DFT results

Ag$_2$PbGeCl$_6$ (R3) was studied in HISS, where its elastic Debye temperature equals 106.2 K.